| formula | space group | functional | electron effective mass [electron masses] |
|---|---|---|---|
| RbSc2F7 | Cmmm | DFT-PBEsol | 2.37 |
| Li2 Na1 S2 Se2 V1 | No. 35 | hybrid DFT (HSE06) | 1.97 |
| Cl2 S1 Zn2 | No. 164 | optB88-vdW | 0.34 |
| K1 Li1 Mg1 Se2 | No. 119 | DFT (r2SCAN) | 0.26 |
| B1 Ga4 P5 | No. 119 | DFT-PBEsol | 0.32 |
| Ba1 Na4 P2 | No. 166 | DFT-PBEsol | 0.13 |
| Cd1 Hg2 Te6 Zn3 | No. 25 | DFT (r2SCAN) | 0.06 |
| Cu2SiS2Se | Imm2 | DFT (r2SCAN) | 0.33 |